DFT results

1. low-temperature monoclinic BiPO4: r²SCAN shifted to the HSE06 gap + SOC direct absorption edge (α = 1 μm⁻¹) 4.71 eV, calculated excess of the optical onset over the energy gap 0.09 eV, direct absorption edge (α = 10 μm⁻¹) 4.94 eV, α_direct at λ = 589 nm 0.00 per μm, ideal PCE at 0.5 μm absorber thickness (direct transitions only) 0.0 %
2. MnSbS3 [Pnma]: r²SCAN+rVV10 mean Bader atomic volume of manganese 10.1 Å3, mean Bader atomic volume of antimony 21.3 Å3, mean Bader atomic volume of sulfur 24.2 Å3
3. La3Pd7Ga2 [I4/mmm]: DFT (r2SCAN) volume 20.2 Å^3/atom
4. MnIr5Ga4 [P4/mmm]: DFT (r2SCAN) Ga 4p orbital occupancy per atom 2.2, Ga 4p-band center vs. EF (occupied states) -5.40 eV